Calculated properties

1. infinite-layer SrCuO₂, F(O) center, substituted fraction x = 1/16: PBEsol density of states N(E) averaged over approximately EF ± 0.4 eV 0.172 states/eV per atom
2. Sc-Fe-Co compound Sc₂FeCo₃ in R-3m, No. 166, Au(Fe) center, substituted fraction x = 1/4: BEEF-vdW density of states N(E) averaged over approximately EF ± 0.4 eV 1.063 states/eV per atom, spin polarization ratio near the Fermi energy -46.40 %, net magnetic moment of the simulation cell (spin only) 16.01 μB, largest local magnetic moment (spin contribution) 2.180 μB
3. RhGa4Al in I4/mcm: mBEEF density of states N(E) averaged over approximately EF ± 0.4 eV 0.345 states/eV per atom
4. Sr-Mg-Au-Al compound SrMg₂Au₄Al in R-3m, No. 166, Alᵢ⁰ center, 32 atoms/cell: BEEF-vdW density of states N(E) averaged over approximately EF ± 0.4 eV 0.345 states/eV per atom